Calculated properties

an O vacancy near the interface of amorphous HfO2 on amorphous SiO2, 0.8 Å into the amorphous SiO2 from interface 1
functional: HSE06 hybrid DFT
remark: one site in one model; a metastable level; a nearby site is lower; a lower state of another sort isn't counted; this method missed its lab check
transition level above valence band of amorphous HfO2 (+2/+1): 2.48 eV